crystal, space group, case, method, remark, result
grain boundary diffusion of Mg along the Σ3(111)[11̄0] symmetric tilt boundary of fcc Al, -, -, DFT-PBEsol, the same calculation in r2SCAN missed its lab check, E(substitutional Mg) − E(most stable Mg state there) 0.00 eV; energy of the Mg_Al–V_Al pair relative to the most stable Mg state there 0.67 eV
structural model 2 of SiO₂ on (001)-oriented Si, -, O atom (bonded to 2 Si at 1.60 to 1.63 Å with an angle of 137°; 2.6 Å from the defect's centre; 1.5 Å into the amorphous SiO2 from the interface) at interstitial H (charge +1; 0.3 Å into the Si from the interface) in a stack, DFT-HSE06, one small model of the interface, ground-state IAO charge of O -0.90 e
(101) surface of α-cristobalite SiO₂ with 4.9 Q³ silanols/nm², -, "band of the C-C stretch of CH2 bonded to C and Si (mixed with the C-C stretch of CH3 bonded to C; one mode per cell) at the reacting site after the step O-H* + Si(nPr)(OMe)3 → O-Si(nPr)(OMe)2* + MeOH, computational cell 1.6 nm² in area", r²SCAN+rVV10, not checked against measurements; the product may have lower forms, per-cell infrared absorption intensity for light polarized normal to the surface 0.5 km/mol
anatase TiO₂, "I4₁/amd, No. 141", "point defect N_O, total magnetic moment 1 μB for q = +4 and 2 μB for q = +3, metastable configuration at q = +4", DFT-HSE06, "it has rearranged away from the named sites; one charge is never the lowest (negative U); the carrier changes its orbital on the way; one vibration describes it poorly; from an extrapolated curve; such barriers missed their lab check, and real ones can be far lower", "classical electron capture barrier at charge +4 from the configuration coordinate diagram 0.88 eV; activation barrier for capture of an electron at charge +4, Marcus model 0.26 eV"